## La2MgCoSb (space group P4/mmm)
r2SCAN+rVV10 results
absorption of a small sphere in water (400 to 700 nm): 12 μm²/μm³
absorption of a small sphere in water (700 to 1350 nm): 6.3 μm²/μm³

## Fr4 O10 Pa3 (space group I4/mmm, #139)
DFT (r2SCAN) results
absorption of a small sphere in water (400 to 700 nm): 1.2 μm²/μm³
absorption of a small sphere in water (700 to 1350 nm): 3.8 μm²/μm³

## NiPtP (space group P21/m)
DFT (r2SCAN) results
absorption of a small sphere in water (400 to 700 nm): 18 μm²/μm³
absorption of a small sphere in water (700 to 1350 nm): 5.1 μm²/μm³

## NpSiH (space group Cmcm)
DFT (r2SCAN) results
absorption of a small sphere in water (400 to 700 nm): 13 μm²/μm³
absorption of a small sphere in water (700 to 1350 nm): 5.8 μm²/μm³

## ScMg4Zn7 (space group P3m1)
DFT (r2SCAN) results
absorption of a small sphere in water (400 to 700 nm): 9.2 μm²/μm³
absorption of a small sphere in water (700 to 1350 nm): 2.8 μm²/μm³

## Mg2In5 (space group C2/c)
DFT (r2SCAN) results
absorption of a small sphere in water (400 to 700 nm): 3.3 μm²/μm³
absorption of a small sphere in water (700 to 1350 nm): 0.80 μm²/μm³

## Co2 Ga1 Ni2 (space group R-3m, #166)
DFT (r2SCAN) results
absorption of a small sphere in water (400 to 700 nm): 17 μm²/μm³
absorption of a small sphere in water (700 to 1350 nm): 3.8 μm²/μm³

## Ga5 La1 (space group I4/mmm, #139)
DFT (r2SCAN) results
absorption of a small sphere in water (400 to 700 nm): 11 μm²/μm³
absorption of a small sphere in water (700 to 1350 nm): 3.2 μm²/μm³